Simulation summary

Within r2SCAN, Sn4IrRh3La2 (space group #115) is found to have a quadrupole coupling size (Ir) of 14.1 MHz and a highest NQR line (Ir) of 7.03 MHz. Hf2Ti3Bi (space group Fmmm) was studied in r2SCAN, where its Curie Weiss temperature equals 69 K. A substitutional Mg impurity at the In site in GaInAg2O4 (space group #164) (in equilibrium with the phases into which the crystal would decompose) was studied in r2SCAN with HSE06 band edges, where its formation energy with Fermi level at valence band top (charge 0) equals 1.09 eV and its formation energy with Fermi level at valence band top (charge -1) equals 1.23 eV. Fe2NiPt3 (space group P4/mmm) was studied in r2SCAN+SOC, where its magnetic anisotropy constant equals 5.35 MJ/m³, its magnetic anisotropy energy equals 0.91 meV per magnetic atom, its magnetic anisotropy field equals 11 T, its magnetic hardness parameter equals 2.13 and its bound on the energy product equals 294 kJ/m³. Within r2SCAN with HSE06 band edges, a substitutional Fe impurity at the Ta site in TaAlO4 (space group #109) is found to have a transition level below conduction band (-2/-3) of 0.12 eV. Within r2SCAN+SOC, GaFe2MnN (space group #12) is found to have an orbital moments (spins along [1 0 −0.57], Mn) of 0.017 μB, an orbital moments (spins along [1 0 −0.57], Fe) of 0.058 μB, an orbital moments (spins along [1 0 −0.57], Ga) of -0.004 μB, an orbital moments (spins along b, Mn) of 0.015 μB, an orbital moments (spins along b, Fe) of 0.059 μB and an orbital moments (spins along b, Ga) of 0.002 μB. Within r2SCAN, the Mössbauer signal from 193Ir nuclei in IrAlScO6 (space group #163) is found to have a quadrupole splitting (Ir) of 0.91 mm/s, a field gradient Vzz (Ir) of 5.87 ×10²¹ V/m² and a field gradient's asymmetry (Ir) of 0.05. A H interstitial defect in Cd2SiAs4 (space group #62) was studied in HSE06, where its transition level above valence band (+1/-1) equals 0.25 eV and its transition level below conduction band (+1/-1) equals 0.52 eV. Np3URb4S8 (space group #166) was studied in r2SCAN+rVV10, where its mean Bader basin volume (Rb) equals 27.7 Å³, its mean Bader basin volume (U) equals 21.6 Å³, its mean Bader basin volume (Np) equals 21.5 Å³ and its mean Bader basin volume (S) equals 32.4 Å³. A H interstitial defect in Mo4Nd2TlLiO16 (space group #15) was studied in r2SCAN with HSE06 band edges, where its unpaired electrons (charge -1) equals 2. Cs5Re2N6 (space group C2/c) was studied in r2SCAN+rVV10, where its net moment equals 0.00 μB/atom. Nb on Ce's site in CeSiO4 (space group I41/amd) (in the growth that favours it most) was studied in r2SCAN with HSE06 band edges (remark: further charges may be stable), where its formation energy with Fermi level at valence band top (charge +1) equals -1.76 eV and its formation energy with Fermi level at valence band top (charge 0) equals 0.69 eV. Within r2SCAN, Mn5SiC (space group #63) is found to have a lowest plasmon of 20.10 eV and a width of hyperbolic range of 0.00 eV. PtFe2Ba4O10 (space group #64) was studied in r2SCAN+U shifted to the HSE06 gap, where its direct absorption at 589 nm equals 19 per μm. Within r2SCAN+rVV10, PuNI (space group #129) is found to have a net moment of 1.33 μB/atom. Sb2O5 (space group #15) was studied in revTPSS, where its calculated least direct gap equals 0.90 eV. VRbO3 (space group #57) (at 300 K) was studied in r2SCAN, where its median free path (heat carriers) equals 2.8 nm and its median lifetime (heat carriers) equals 1.2 ps. Within r2SCAN, IrHg2Li2O6 (space group #12) is found to have a sizes of spin moments (with spin-orbit coupling, Ir) of 0.16 μB and a net spin moment (with spin-orbit coupling) of 0.49 μB per formula unit. Pd2NiCo (space group #123) was studied in r2SCAN+SOC, where its magnetic anisotropy constant equals 2.74 MJ/m³, its magnetic anisotropy energy equals 0.44 meV per magnetic atom, its magnetic anisotropy field equals 8.5 T, its magnetic hardness parameter equals 2.30 and its bound on the energy product equals 129 kJ/m³. Sn2P2Se6 (space group P21/c) was studied in r2SCAN+SOC (remark: The undoped crystal's own electrons and holes change the coefficient by 10 μV/K or more up to 10¹⁸ per cm³ at 900 K, and the second set's often at heavier doping and lower temperature too. Those values hang on the gap, and on giving electrons and holes the same relaxation time. r2SCAN usually makes a gap too narrow. HSE06 gives these bands a gap of 1.67 eV), where its undoped carriers of each sign (600 K) equals 3.4e+14 per cm³. The Mössbauer signal from 197Au nuclei in AuCoRb2O4 (space group #38) was studied in r2SCAN, where its quadrupole splitting (Au) equals -2.55 mm/s, its field gradient Vzz (Au) equals -21.6 ×10²¹ V/m² and its field gradient's asymmetry (Au) equals 0.86. Within r2SCAN+SOC, γ-FeO2H (space group #36) is found to have a magnetic anisotropy constant of 0.58 MJ/m³ and a magnetic anisotropy energy of 0.13 meV per magnetic atom. Experimentally, FeO2H (α (goethite), Pnma) has a magnetic anisotropy constant of 0.06 MJ/m³. Within r2SCAN, Pt2Hf2Sr (space group #139) is found to have a quadrupole coupling size (Hf) of 1908 MHz, a highest NQR line (Hf) of 409 MHz, a field gradient Vzz (Pt) of -20.0 ×10²¹ V/m² and a field gradient's asymmetry (Pt) of 0.00. Within HSE06, Ca2VWO6 (space group I4/m) is found to have a sizes of the largest moments within atomic spheres (V) of 1.47 μB and a sizes of the largest moments within atomic spheres (W) of 0.39 μB.